DFT results

Q: What does r2SCAN+rVV10 give for a freestanding (011)-oriented ZrO2 thin film 8 cation layers thick, cut from the ferroelectric orthorhombic Pca2_1 phase (P ∥ c, 3 H2O(ads) per face, 38 Å² cell) (remark: not checked against measurements)?
A: The mean cation–anion bond length in cation layer 7 (numbered from the positively polarized face) is 2.135 Å and the mean cation–anion bond length in cation layer 8 (numbered from the positively polarized face) is 2.129 Å.

Task: estimate the r2SCAN+rVV10 result for a t-HfO2 (112) slab in vacuum (P42/nmc, 8 cation layers) (3.6 x 3.6 x 5.2 Å reference cell for hkl, uncovered surfaces) (remark: not checked against measurements; it may have no barrier to the lower form; only metastable).
Answer: average bond distance in metal layer 7 counting from the face with the higher vacuum energy 2.131 Å and average bond distance in metal layer 8 counting from the face with the higher vacuum energy 2.075 Å

Task: estimate the r2SCAN+rVV10 result for a free-standing (110) film of 16 cation layers cut from polar orthorhombic (Pca21) Hf0.5Zr0.5O2 (polar axis c, Hf and Zr in alternate planes, bare) (remark: not checked against measurements).
Answer: average bond distance in metal layer 7 counting inward from the surface (mean of top and bottom) 2.140 Å and average bond distance in metal layer 8 counting inward from the surface (mean of top and bottom) 2.140 Å